Computed values

rev-vdW-DF2 predicts that Sn5/4H-SiC(0001):H (one H on each top-layer Si) (lowest-energy isomer identified, without surface reaction) (remark: the same calculation in r2SCAN+rVV10 missed its lab check) has an E_b = [n E_adatom/slab − E_cluster/slab − (n − 1) E_slab]/n of 2.09 eV, an E_detach (one atom to an isolated adatom) of 2.66 eV and a fragmentation energy, N → 3 + 2 atoms, both fragments adsorbed of 3.91 eV.

GGA-PBEsol gives a supported Nb_6 cluster on bare GaN(10-10) (lowest-energy isomer identified, without surface reaction) (remark: the same calculation in r2SCAN+rVV10 missed its lab check; the intact adatom is only metastable; a larger cell may hold a lower, longer shape; rests on an intact structure that is metastable against reacting with the surface; the flat form isn't level) an E_b = [n E_adatom/slab − E_cluster/slab − (n − 1) E_slab]/n of 0.72 eV and an E_detach (one atom to an isolated adatom) of 1.13 eV.

r2SCAN+rVV10 gives Zn4 cluster on Ag(111) (lowest-energy isomer identified, without surface reaction) (remark: this method missed its lab check) an E_b = [n E_adatom/slab − E_cluster/slab − (n − 1) E_slab]/n of 0.21 eV, an E_detach (one atom to an isolated adatom) of 0.23 eV, an energy per atom relative to the bulk metal of 0.40 eV, an E_b/n relative to isolated gas-phase atoms (positive = bound) of 1.29 eV and a fragmentation energy, N → 2 + 2 atoms, both fragments adsorbed of 0.55 eV.

GGA-PBEsol predicts that rhodium cluster (6 atoms) on SiO2 (α-cristobalite, (101) surface, 4.9 NH2 per nm²) (lowest-energy isomer identified, without surface reaction) (remark: the same calculation in r2SCAN+rVV10 missed its lab check; may include a change of the surface itself; the program warned about an electronic state; the surface is metastable, as it has a lower form) has an E_b = [n E_adatom/slab − E_cluster/slab − (n − 1) E_slab]/n of 1.05 eV, an E_detach (one atom to an isolated adatom) of 1.16 eV, an energy per atom relative to the bulk metal of 2.64 eV and an E_b/n relative to isolated gas-phase atoms (positive = bound) of 4.04 eV.

r2SCAN+rVV10 gives a 3-atom Mn cluster on bare tetragonal W2N(001), of the β-Mo2N type (lowest form found, including any reaction with the surface) (remark: this method missed its lab check; it reacts with the surface, and a lower structure may well be missing; the slab's magnetism may be an artefact; the surface is metastable, as it has a lower form) an E_b = [n E_adatom/slab − E_cluster/slab − (n − 1) E_slab]/n of 0.18 eV and an E_b/n relative to isolated gas-phase atoms (positive = bound) of 4.01 eV.

r2SCAN+rVV10 gives Mo_6 on ML 1T-SnS2 (lowest-energy isomer identified, without surface reaction) (remark: this method missed its lab check; rests on an intact structure that is metastable against reacting with the surface) an E_b = [n E_adatom/slab − E_cluster/slab − (n − 1) E_slab]/n of -0.39 eV.

r2SCAN+rVV10 predicts that a 6-atom Mo cluster on bare Si(100), with buckled dimers (p(2×2)) (lowest form found, unreacted with the surface) (remark: this method missed its lab check; may include a change of the surface itself; an atom lies within the surface; the intact adatom is only metastable; rests on an intact structure that is metastable against reacting with the surface; the heaped form may be barely stable, or a saddle) has an E_b = [n E_adatom/slab − E_cluster/slab − (n − 1) E_slab]/n of 0.63 eV.

r2SCAN+rVV10 predicts that a 3-atom Fe cluster on TiN(111) terminated by a complete O layer at the positions of the next N layer (lowest-energy isomer identified, without surface reaction) (remark: this method missed its lab check; rests on an intact structure that is metastable against reacting with the surface; an idealized termination) has an E_b = [n E_adatom/slab − E_cluster/slab − (n − 1) E_slab]/n of 0.02 eV, an E_detach (one atom to an isolated adatom) of 0.46 eV, an energy per atom relative to the bulk metal of 1.95 eV and an E_b/n relative to isolated gas-phase atoms (positive = bound) of 2.94 eV.